At the HSE06 level, a normal near-interfacial Si-Si bond (H added) in SiO2-on-Si(001) model 3 (in the silicon, 1.6 Å away from interface 1) (remark: one site in one model; the passivant doesn't stay bonded at the defect; the defect moves or rebonds away from this site; this method missed its lab check) shows a transition level above valence band of Si (+1/0) of 0.34 eV and a transition level above valence band of Si (0/-1) of 1.02 eV.